{"compound": "Au2Cu2Pd3", "space_group": "C2/m, monoclinic", "method": "DFT-r2SCAN", "nearest-neighbour spacing d(Cu–Cu) [angstrom]": 2.65, "distance between the nearest copper and gold atoms [angstrom]": 2.66, "distance between the nearest palladium and copper atoms [angstrom]": 2.66}
{"compound": "PtCaSi", "space_group": "Pnma, orthorhombic", "method": "DFT-r2SCAN", "distance between the nearest platinum and silicon atoms [angstrom]": 2.50, "distance between the nearest calcium and platinum atoms [angstrom]": 2.97}
{"compound": "FrH2AsO4", "space_group": "Fdd2, orthorhombic", "method": "DFT-r2SCAN", "distance between the nearest hydrogen and oxygen atoms [angstrom]": 1.02, "distance between the nearest arsenic and oxygen atoms [angstrom]": 1.66, "distance between the nearest francium and oxygen atoms [angstrom]": 3.13}
{"compound": "C24H32N2O4", "space_group": "P-1, triclinic", "method": "r²SCAN+rVV10", "distance between the nearest carbon and hydrogen atoms [angstrom]": 1.08, "distance between the nearest carbon and oxygen atoms [angstrom]": 1.23, "nearest-neighbour spacing d(C–C) [angstrom]": 1.35, "distance between the nearest carbon and nitrogen atoms [angstrom]": 1.35}
{"compound": "V3AsTe3", "space_group": "P63/m, hexagonal", "method": "DFT-r2SCAN", "distance between the nearest vanadium and arsenic atoms [angstrom]": 2.55, "distance between the nearest vanadium and tellurium atoms [angstrom]": 2.73}
{"compound": "C15 LaNi2", "space_group": "Fd-3m", "method": "DFT-r2SCAN", "nearest-neighbour spacing d(Ni–Ni) [angstrom]": 2.58, "distance between the nearest lanthanum and nickel atoms [angstrom]": 3.03}
{"compound": "CaRuRhB2", "space_group": "I-4m2", "method": "DFT-r2SCAN", "distance between the nearest rhodium and boron atoms [angstrom]": 2.08, "distance between the nearest ruthenium and boron atoms [angstrom]": 2.08, "distance between the nearest calcium and boron atoms [angstrom]": 3.11}
{"compound": "ordered Na0.5Li0.5HgF3", "space_group": "R-3, rhombohedral", "method": "DFT-r2SCAN", "distance between the nearest lithium and fluorine atoms [angstrom]": 2.00, "distance between the nearest mercury and fluorine atoms [angstrom]": 2.20, "distance between the nearest sodium and fluorine atoms [angstrom]": 2.23}
{"compound": "CaTlBrCl2", "space_group": "Cmcm, orthorhombic", "method": "r²SCAN+rVV10", "distance between the nearest calcium and chlorine atoms [angstrom]": 2.73, "distance between the nearest calcium and bromine atoms [angstrom]": 2.85, "distance between the nearest thallium and bromine atoms [angstrom]": 3.24}
{"compound": "WAg2O2F4", "space_group": "Pbcn, orthorhombic", "method": "DFT-r2SCAN", "distance between the nearest tungsten and oxygen atoms [angstrom]": 1.75, "distance between the nearest tungsten and fluorine atoms [angstrom]": 1.91, "distance between the nearest silver and fluorine atoms [angstrom]": 2.35, "distance between the nearest silver and oxygen atoms [angstrom]": 2.39}
{"compound": "NaCu2RuCl8", "space_group": "P-1", "method": "r²SCAN+rVV10", "distance between the nearest copper and chlorine atoms [angstrom]": 2.23, "distance between the nearest ruthenium and chlorine atoms [angstrom]": 2.29, "distance between the nearest sodium and chlorine atoms [angstrom]": 2.73}
{"compound": "Al5Pd4La2", "space_group": "Fmmm, orthorhombic", "method": "DFT-r2SCAN", "distance between the nearest palladium and aluminum atoms [angstrom]": 2.52, "distance between the nearest lanthanum and palladium atoms [angstrom]": 3.16}
{"compound": "RuCrSr4O8", "space_group": "Cmmm, orthorhombic", "method": "r²SCAN+U", "distance between the nearest ruthenium and oxygen atoms [angstrom]": 1.92, "distance between the nearest chromium and oxygen atoms [angstrom]": 1.93, "distance between the nearest strontium and oxygen atoms [angstrom]": 2.44}
{"compound": "VTiGe", "space_group": "P4/nmm, tetragonal", "method": "DFT-r2SCAN", "nearest-neighbour spacing d(V–V) [angstrom]": 2.53, "distance between the nearest vanadium and germanium atoms [angstrom]": 2.58, "distance between the nearest titanium and germanium atoms [angstrom]": 2.62}
{"compound": "NiScGe", "space_group": "Pnma, orthorhombic", "method": "DFT-r2SCAN", "distance between the nearest nickel and germanium atoms [angstrom]": 2.37, "distance between the nearest scandium and nickel atoms [angstrom]": 2.78}
{"compound": "TbNdRb2S4", "space_group": "P2/m, monoclinic", "method": "r²SCAN+rVV10", "distance between the nearest terbium and sulfur atoms [angstrom]": 2.78, "distance between the nearest neodymium and sulfur atoms [angstrom]": 2.84, "distance between the nearest rubidium and sulfur atoms [angstrom]": 3.29}
{"compound": "InBaGe", "space_group": "P3m1, trigonal", "method": "DFT-r2SCAN", "distance between the nearest indium and germanium atoms [angstrom]": 2.72, "distance between the nearest barium and germanium atoms [angstrom]": 3.45}
{"compound": "TcRbCl6", "space_group": "R-3m, rhombohedral", "method": "r²SCAN+rVV10", "distance between the nearest technetium and chlorine atoms [angstrom]": 2.32, "distance between the nearest rubidium and chlorine atoms [angstrom]": 3.44}
{"compound": "InNaI4", "space_group": "P21/c, monoclinic", "method": "r²SCAN+rVV10", "distance between the nearest indium and iodine atoms [angstrom]": 2.71, "distance between the nearest sodium and iodine atoms [angstrom]": 3.12}
{"compound": "TiSrNaF6", "space_group": "P212121, orthorhombic", "method": "r²SCAN+U", "distance between the nearest titanium and fluorine atoms [angstrom]": 1.93, "distance between the nearest sodium and fluorine atoms [angstrom]": 2.24, "distance between the nearest strontium and fluorine atoms [angstrom]": 2.38}
{"compound": "Ag2Rh3Ca8", "space_group": "Cmmm, orthorhombic", "method": "DFT-r2SCAN", "distance between the nearest calcium and rhodium atoms [angstrom]": 2.95, "distance between the nearest calcium and silver atoms [angstrom]": 3.10}
{"compound": "AmZnFrSe3", "space_group": "Cmcm, orthorhombic", "method": "r²SCAN+rVV10", "distance between the nearest zinc and selenium atoms [angstrom]": 2.43, "distance between the nearest americium and selenium atoms [angstrom]": 2.91, "distance between the nearest francium and selenium atoms [angstrom]": 3.66}
{"compound": "AlV7", "space_group": "R-3m, rhombohedral", "method": "DFT-r2SCAN", "nearest-neighbour spacing d(V–V) [angstrom]": 2.52, "distance between the nearest vanadium and aluminum atoms [angstrom]": 2.61}
{"compound": "Zr3Hf6O", "space_group": "Cmc21, orthorhombic", "method": "DFT-r2SCAN", "distance between the nearest hafnium and oxygen atoms [angstrom]": 2.24, "distance between the nearest zirconium and oxygen atoms [angstrom]": 2.29, "distance between the nearest hafnium and zirconium atoms [angstrom]": 3.13}